| compound | space group | case | method | result |
|---|---|---|---|---|
| C28H12F4N4O2S2 | P-1 | at 2 GPa | r2SCAN+D3(BJ) | lowest optical phonon at the zone centre (negative if imaginary) 59.61 cm⁻¹ |
| HgPb5O6 | C2/m, #12 | - | MACE-MPA-0 (machine-learned potential) | lowest optical phonon at the zone centre (negative if imaginary) -189.6 cm⁻¹ |
| C10H6N2O4 | P-1, #2 | at 3 GPa | rVV10 | lowest optical phonon at the zone centre (negative if imaginary) 64.56 cm⁻¹ |
| InCu6Ba2 | P-3m1, #164 | - | PBEsol | lowest optical phonon at the zone centre (negative if imaginary) 62.80 cm⁻¹; reflectance at 589 nm 62.53 %; refractive index at 589 nm 2.158; extinction coefficient at 589 nm 3.614; refractive index at 193 nm 1.054; extinction coefficient at 193 nm 1.526 |
| Ga3ZnFe4 | R-3m, #166 | - | PET-OMat-S (machine-learned potential) | lowest optical phonon at the zone centre (negative if imaginary) 97.56 cm⁻¹ |
| Hf4MoN4 | I4/m | - | PET-MAD-S 1.6 (machine-learned potential) | lowest optical phonon at the zone centre (negative if imaginary) 103.8 cm⁻¹ |
| C10H2F4O2S | P-1, #2 | at 2 GPa | rVV10 | lowest optical phonon at the zone centre (negative if imaginary) 64.26 cm⁻¹ |
| AuCuCs4As2 | C2/m, #12 | - | PET-OMAD-S (machine-learned potential) | lowest optical phonon at the zone centre (negative if imaginary) 34.17 cm⁻¹ |
| MoMgN2 | P63/mmc, #194 | -1.5% biaxial strain parallel to (0001) | PBEsol | lowest optical phonon at the zone centre (negative if imaginary) 126.2 cm⁻¹; mean electronic relative permittivity 11.04; long-wavelength refractive index (mean over directions) 3.322 |
| SnAl2ZnN4 | I-42m, #121 | - | PBEsol | lowest optical phonon at the zone centre (negative if imaginary) 167.7 cm⁻¹; mean electronic relative permittivity 5.869; long-wavelength refractive index (mean over directions) 2.423 |
| Sn4GeS4Se | R3m, #160 | - | PET-OMat-S (machine-learned potential) | lowest optical phonon at the zone centre (negative if imaginary) 33.18 cm⁻¹ |
| RuCo4NiAl2 | R-3m | - | PET-OMat-S (machine-learned potential) | lowest optical phonon at the zone centre (negative if imaginary) 112.4 cm⁻¹ |